Calculated properties

crystal; case; method; remark; result
MoF_ads on molybdenum (110); -; optB88-vdW//rev-vdW-DF2; the same calculation in rev-vdW-DF2 missed its lab check; E_form (ref. Mo(s), HF(g), H2(g)) -0.49 eV
adsorbed cyclo-CCH(O)CH2CH2CCHCHCH on the (211) surface of rhodium; -; rev-vdW-DF2; this method missed its lab check; E_f [H2O(g)/CH4(g)/H2(g) reference] 6.80 eV
AlH(hfac)(ads) on Ru(0001); hfac: hexafluoroacetylacetonate; rev-vdW-DF2; this method missed its lab check; ΔEf (vs. Al(s), H2O(g), CH4(g), HF(g), H2(g)) 5.37 eV
one absorbed water molecule (undissociated or split into a hydroxyl pair) in amorphous InGaZnO4 prepared at a cooling rate of 3 K/ps; at a site beside a void where it rests at charge 0 as two hydroxyls, with O bonded to Ga at 1.90 Å, In at 2.29 Å, and O bonded to Ga at 1.99 Å, Ga at 2.05 Å, Zn at 2.21 Å, Fermi level at the conduction band minimum, against water vapour; HSE06 (relaxed in HSE06); "a learned potential made the glass; not checked against measurements, and a related check on crystals missed; without dispersion; one site in one model"; defect formation energy, q = 0 -0.85 eV
cyclo[C(CHCH2)CHCHCHCH] adsorbed on Ir(211); -; r2SCAN+rVV10//rev-vdW-DF2; the same calculation in rev-vdW-DF2 missed its lab check; ΔEf [CH4(g)/H2(g) reference] 5.05 eV